Relaxed structures from a DFT study of atomic I adsorbed on Si-terminated NbSi2(10-12) precovered with 15.6 Si per nm²

They can include metastable forms and reference structures, such as a clean host or a free molecule. Learned potentials proposed many of the starting structures, and made any amorphous part.

A slab (INb27Si84), relaxed in rev-vdW-DF2 with the first 45 atoms held:
112
Lattice="14.3393 0 0 -4.658 10.7008 0 0 0 25" pbc="T T F"
Si 10.837 1.617 6
Si 6.56 2.243 6.037
Si -0.275 5.184 6
Si 9.787 5.81 6.037
Si 2.952 8.751 6
Si -1.325 9.377 6.037
Si 13.782 0.504 6.487
Si 2.67 4.071 6.487
Si 5.897 7.638 6.487
Nb 8.364 0.541 6.881
Si 4.105 1.081 6.863
Nb 11.592 4.108 6.881
Si 7.332 4.648 6.863
Nb 0.479 7.674 6.881
Si 10.559 8.215 6.863
Nb 0.284 2.986 7.313
Nb 3.511 6.553 7.313
Nb 6.738 10.12 7.313
Nb 1.702 0.082 7.744
Nb 4.929 3.648 7.744
Nb 8.156 7.215 7.744
Si 9.119 3.031 7.763
Si -1.993 6.598 7.763
Si 1.234 10.165 7.763
Si 12.238 1.901 8.138
Si 1.126 5.468 8.138
Si 4.353 9.035 8.138
Si 6.803 2.023 8.588
Si 2.526 2.649 8.626
Si 10.03 5.59 8.588
Si 5.753 6.216 8.626
Si -1.082 9.157 8.588
Si 8.981 9.783 8.626
Si 9.748 0.911 9.076
Si -1.364 4.478 9.076
Si 1.863 8.045 9.076
Nb 4.331 0.947 9.47
Si 0.071 1.487 9.451
Nb 7.558 4.514 9.47
Si 3.298 5.054 9.451
Nb 10.785 8.081 9.47
Si 6.525 8.621 9.451
Nb 10.589 3.393 9.901
Nb -0.523 6.96 9.901
Nb 2.704 10.526 9.901
Nb 12.003 0.496 10.328
Si 5.101 3.443 10.305
Nb 0.885 4.057 10.3
Si -2.811 10.537 10.339
Si 8.343 7.029 10.352
Nb 4.105 7.638 10.355
Si 8.216 2.264 10.723
Si 11.455 5.864 10.7
Si 0.319 9.412 10.704
Si 2.667 2.384 11.133
Si 6.002 6.006 11.124
Si 12.857 3.066 11.165
Si 1.712 6.631 11.156
Si 9.219 9.538 11.197
Si 4.922 10.175 11.204
Si 5.807 1.289 11.609
Si 8.961 4.937 11.657
Si -2.167 8.405 11.691
Nb 6.756 8.507 12.01
Nb 0.296 1.363 12.129
Si 10.407 1.907 12.078
Nb 3.568 4.984 12.114
Si -0.735 5.471 12.088
Si 2.529 8.989 12.117
Nb 3.345 0.237 12.44
Nb 6.56 3.757 12.464
Nb 9.777 7.372 12.656
Nb 11.2 4.422 12.833
Si 12.142 0.303 12.927
Si 4.225 2.643 12.927
Si 1.106 4.086 12.868
Nb 0.077 7.987 12.903
Si 4.485 7.435 13.047
Nb 7.959 0.836 13.131
Si 7.328 6.249 13.295
Si -3.555 9.814 13.313
Si 8.875 3.278 13.526
Si 0.982 10.344 13.52
Si 12.848 2.615 13.686
Si 2.115 6.577 13.71
Si -2.126 6.714 13.775
Si 5.374 10.079 13.794
Si 8.12 8.845 14.225
Si 5.309 5.038 14.38
Si 0.961 2.522 14.588
Si 6.181 2.404 14.69
Si 2.991 4.199 14.749
Si 13.855 0.29 14.829
Si 3.841 1.794 15.078
Si -1.604 10.258 15.058
Si 8.941 6.292 15.198
Si 9.806 1.64 15.298
Si 12.172 4.334 15.328
Si 3.714 7.858 15.332
Si 0.242 6.849 15.379
Si 2.595 9.968 15.382
Si 9.868 4.118 15.453
Si 10.798 7.687 15.472
Si 0.372 9.141 15.61
Si 6.114 8.69 15.677
Si 6.649 6.378 15.921
Si 7.684 1.394 16.17
Si -0.862 2.363 16.151
Si 2.354 6.033 16.232
Si -3.554 9.905 16.345
Si -1.762 6.311 16.53
I 6.543 9.818 17.882

A slab (INb27Si84), relaxed in rev-vdW-DF2 with the first 45 atoms held:
112
Lattice="14.3393 0 0 -4.658 10.7008 0 0 0 25" pbc="T T F"
Si 10.837 1.617 6
Si 6.56 2.243 6.037
Si -0.275 5.184 6
Si 9.787 5.81 6.037
Si 2.952 8.751 6
Si -1.325 9.377 6.037
Si 13.782 0.504 6.487
Si 2.67 4.071 6.487
Si 5.897 7.638 6.487
Nb 8.364 0.541 6.881
Si 4.105 1.081 6.863
Nb 11.592 4.108 6.881
Si 7.332 4.648 6.863
Nb 0.479 7.674 6.881
Si 10.559 8.215 6.863
Nb 0.284 2.986 7.313
Nb 3.511 6.553 7.313
Nb 6.738 10.12 7.313
Nb 1.702 0.082 7.744
Nb 4.929 3.648 7.744
Nb 8.156 7.215 7.744
Si 9.119 3.031 7.763
Si -1.993 6.598 7.763
Si 1.234 10.165 7.763
Si 12.238 1.901 8.138
Si 1.126 5.468 8.138
Si 4.353 9.035 8.138
Si 6.803 2.023 8.588
Si 2.526 2.649 8.626
Si 10.03 5.59 8.588
Si 5.753 6.216 8.626
Si -1.082 9.157 8.588
Si 8.981 9.783 8.626
Si 9.748 0.911 9.076
Si -1.364 4.478 9.076
Si 1.863 8.045 9.076
Nb 4.331 0.947 9.47
Si 0.071 1.487 9.451
Nb 7.558 4.514 9.47
Si 3.298 5.054 9.451
Nb 10.785 8.081 9.47
Si 6.525 8.621 9.451
Nb 10.589 3.393 9.901
Nb -0.523 6.96 9.901
Nb 2.704 10.526 9.901
Nb 12.008 0.496 10.328
Si 5.09 3.441 10.293
Nb 0.881 4.067 10.32
Si 8.319 7.018 10.336
Nb 4.106 7.641 10.348
Si -2.8 10.551 10.331
Si 8.193 2.276 10.698
Si 11.453 5.835 10.728
Si 0.32 9.403 10.717
Si 2.69 2.382 11.138
Si 5.996 6.001 11.146
Si 12.844 3.046 11.184
Si 1.71 6.621 11.167
Si 9.243 9.568 11.172
Si 4.932 10.171 11.176
Si 5.788 1.291 11.604
Si 9.001 4.899 11.643
Si -2.138 8.39 11.682
Si 10.375 1.877 11.956
Nb 0.323 1.372 12.143
Nb 3.564 4.981 12.103
Nb 6.761 8.511 12.075
Si 2.513 9.024 12.104
Si -0.729 5.487 12.165
Nb 3.384 0.206 12.412
Nb 6.549 3.755 12.422
Nb 9.739 7.363 12.489
Si 12.207 0.276 12.905
Si 1.152 3.969 12.903
Nb 11.217 4.392 12.944
Nb 7.984 0.907 13.033
Si 4.229 2.643 12.981
Si 4.392 7.373 12.967
Nb 0.064 8.027 12.997
Si 7.38 6.177 13.279
Si -3.57 9.805 13.297
Si 8.765 3.396 13.617
Si 1.069 10.381 13.586
Si -0.966 3.112 13.728
Si 2.11 6.532 13.731
Si -2.279 6.82 13.721
Si 5.266 10.078 13.679
Si 8.341 8.858 14.217
Si 10.579 1.66 14.416
Si 5.479 4.801 14.553
Si 13.916 0.393 14.743
Si 6.233 2.385 14.785
Si 1.513 2.454 14.827
Si 3.085 4.355 14.771
Si 6.026 8.183 14.818
Si -1.406 9.888 14.86
Si 3.863 1.519 15.028
Si 9.098 6.533 15.127
Si 3.627 7.941 15.256
Si 2.846 10.185 15.418
Si 12.096 4.186 15.524
Si 9.737 4.272 15.55
Si 0.41 6.942 15.489
Si -3.225 7.576 15.816
Si 0.638 9.244 15.782
Si 8.288 1.735 15.936
Si 6.823 6.294 15.969
Si -0.581 2.366 16.158
Si -3.35 9.912 16.193
Si 2.495 6.107 16.321
Si -1.512 6.15 16.622
I -0.872 5.694 18.991

A slab (INb27Si84), relaxed in rev-vdW-DF2 with the first 45 atoms held:
112
Lattice="14.3393 0 0 -4.658 10.7008 0 0 0 25" pbc="T T F"
Si 10.837 1.617 6
Si 6.56 2.243 6.037
Si -0.275 5.184 6
Si 9.787 5.81 6.037
Si 2.952 8.751 6
Si -1.325 9.377 6.037
Si 13.782 0.504 6.487
Si 2.67 4.071 6.487
Si 5.897 7.638 6.487
Nb 8.364 0.541 6.881
Si 4.105 1.081 6.863
Nb 11.592 4.108 6.881
Si 7.332 4.648 6.863
Nb 0.479 7.674 6.881
Si 10.559 8.215 6.863
Nb 0.284 2.986 7.313
Nb 3.511 6.553 7.313
Nb 6.738 10.12 7.313
Nb 1.702 0.082 7.744
Nb 4.929 3.648 7.744
Nb 8.156 7.215 7.744
Si 9.119 3.031 7.763
Si -1.993 6.598 7.763
Si 1.234 10.165 7.763
Si 12.238 1.901 8.138
Si 1.126 5.468 8.138
Si 4.353 9.035 8.138
Si 6.803 2.023 8.588
Si 2.526 2.649 8.626
Si 10.03 5.59 8.588
Si 5.753 6.216 8.626
Si -1.082 9.157 8.588
Si 8.981 9.783 8.626
Si 9.748 0.911 9.076
Si -1.364 4.478 9.076
Si 1.863 8.045 9.076
Nb 4.331 0.947 9.47
Si 0.071 1.487 9.451
Nb 7.558 4.514 9.47
Si 3.298 5.054 9.451
Nb 10.785 8.081 9.47
Si 6.525 8.621 9.451
Nb 10.589 3.393 9.901
Nb -0.523 6.96 9.901
Nb 2.704 10.526 9.901
Nb 12.003 0.494 10.347
Si 5.1 3.445 10.308
Nb 0.888 4.066 10.312
Nb 4.103 7.643 10.349
Si -2.807 10.547 10.323
Si 8.328 7.034 10.354
Si 8.226 2.254 10.694
Si 11.465 5.857 10.715
Si 0.321 9.402 10.708
Si 2.687 2.397 11.13
Si 12.839 3.038 11.137
Si 5.979 5.988 11.138
Si 1.716 6.633 11.176
Si 9.22 9.532 11.186
Si 4.926 10.176 11.296
Si 5.779 1.296 11.597
Si 8.997 4.923 11.618
Si -2.168 8.387 11.671
Nb 6.778 8.466 12.042
Nb 0.324 1.384 12.13
Si 10.393 1.909 12.082
Nb 3.575 5.007 12.137
Si -0.714 5.464 12.111
Si 2.535 9.052 12.107
Nb 3.363 0.216 12.39
Nb 6.556 3.74 12.465
Nb 9.786 7.356 12.671
Si 12.099 0.286 12.937
Si 1.094 3.964 12.902
Nb 11.21 4.411 12.854
Nb 7.933 0.887 13.02
Si 4.208 2.64 12.977
Si 4.389 7.479 12.969
Nb 0.034 8.026 12.964
Si 7.434 6.133 13.155
Si -3.575 9.845 13.287
Si 8.884 3.261 13.489
Si 1.017 10.362 13.526
Si -1.094 3.002 13.646
Si 2.091 6.589 13.744
Si -2.139 6.702 13.79
Si 8.257 8.922 14.182
Si 10.116 0.112 14.3
Si 5.382 4.867 14.517
Si 13.865 0.439 14.713
Si 5.899 8.495 14.728
Si 1.461 2.47 14.795
Si 2.969 4.401 14.752
Si -1.503 9.892 14.846
Si 6.107 2.423 14.855
Si 3.748 1.508 14.985
Si 8.872 6.236 15.235
Si 3.497 8.068 15.261
Si 9.923 4.108 15.423
Si 12.244 4.278 15.406
Si 2.598 10.319 15.414
Si 0.286 6.863 15.457
Si 10.747 7.627 15.47
Si 9.134 1.845 15.572
Si 0.51 9.144 15.686
Si 6.569 6.512 15.823
Si -0.577 2.39 16.169
Si -3.482 9.892 16.164
Si 2.426 6.158 16.312
Si -1.757 6.317 16.543
Si 7.193 1.565 16.895
I 6.105 6.523 18.272

A slab (INb27Si84), relaxed in rev-vdW-DF2 with the first 45 atoms held:
112
Lattice="14.3393 0 0 -4.658 10.7008 0 0 0 25" pbc="T T F"
Si 10.837 1.617 6
Si 6.56 2.243 6.037
Si -0.275 5.184 6
Si 9.787 5.81 6.037
Si 2.952 8.751 6
Si -1.325 9.377 6.037
Si 13.782 0.504 6.487
Si 2.67 4.071 6.487
Si 5.897 7.638 6.487
Nb 8.364 0.541 6.881
Si 4.105 1.081 6.863
Nb 11.592 4.108 6.881
Si 7.332 4.648 6.863
Nb 0.479 7.674 6.881
Si 10.559 8.215 6.863
Nb 0.284 2.986 7.313
Nb 3.511 6.553 7.313
Nb 6.738 10.12 7.313
Nb 1.702 0.082 7.744
Nb 4.929 3.648 7.744
Nb 8.156 7.215 7.744
Si 9.119 3.031 7.763
Si -1.993 6.598 7.763
Si 1.234 10.165 7.763
Si 12.238 1.901 8.138
Si 1.126 5.468 8.138
Si 4.353 9.035 8.138
Si 6.803 2.023 8.588
Si 2.526 2.649 8.626
Si 10.03 5.59 8.588
Si 5.753 6.216 8.626
Si -1.082 9.157 8.588
Si 8.981 9.783 8.626
Si 9.748 0.911 9.076
Si -1.364 4.478 9.076
Si 1.863 8.045 9.076
Nb 4.331 0.947 9.47
Si 0.071 1.487 9.451
Nb 7.558 4.514 9.47
Si 3.298 5.054 9.451
Nb 10.785 8.081 9.47
Si 6.525 8.621 9.451
Nb 10.589 3.393 9.901
Nb -0.523 6.96 9.901
Nb 2.704 10.526 9.901
Nb 12.007 0.494 10.315
Si 5.09 3.444 10.288
Nb 0.881 4.058 10.325
Si -2.795 10.543 10.313
Si 8.344 7.029 10.365
Nb 4.102 7.64 10.35
Si 8.189 2.277 10.689
Si 11.463 5.827 10.742
Si 0.323 9.404 10.712
Si 2.694 2.397 11.132
Si 6.002 6.023 11.137
Si 12.849 3.041 11.184
Si 1.708 6.615 11.171
Si 9.234 9.524 11.177
Si 4.935 10.173 11.201
Si 5.774 1.298 11.596
Si 8.989 4.914 11.661
Si -2.142 8.354 11.675
Si 10.351 1.87 11.977
Nb 0.358 1.374 12.128
Nb 3.576 4.992 12.119
Si -0.716 5.457 12.146
Nb 6.781 8.528 12.088
Si 2.52 9.034 12.101
Nb 3.388 0.209 12.384
Nb 6.529 3.779 12.413
Nb 9.797 7.35 12.696
Si 12.308 0.311 12.868
Si 1.097 3.958 12.923
Nb 11.197 4.341 12.934
Nb 7.936 0.907 12.997
Si 4.215 2.635 12.974
Si 4.387 7.411 12.974
Nb 0.065 8.032 12.983
Si -3.553 9.799 13.137
Si 7.368 6.2 13.297
Si 8.767 3.311 13.584
Si 1.058 10.395 13.568
Si 2.086 6.551 13.739
Si 5.327 10.241 13.736
Si -1.125 2.899 13.75
Si -2.14 6.7 13.83
Si 8.339 8.963 14.249
Si 11.063 1.747 14.444
Si 5.386 4.893 14.471
Si 14.112 0.38 14.778
Si 6.161 2.462 14.772
Si 3.004 4.353 14.752
Si 6.076 8.281 14.795
Si -1.315 9.888 14.802
Si 1.399 2.457 14.855
Si 3.804 1.551 15.033
Si 3.63 7.958 15.245
Si 8.866 6.27 15.277
Si 2.904 10.23 15.366
Si 9.804 4.104 15.547
Si 12.164 4.394 15.469
Si 0.343 6.987 15.503
Si 10.754 7.581 15.578
Si 8.291 1.856 15.753
Si 0.7 9.28 15.777
Si -0.743 2.389 16.129
Si 6.583 6.344 16.056
Si -3.296 9.839 16.053
Si 2.454 6.125 16.3
Si -1.725 6.395 16.585
I -3.009 10.317 18.48
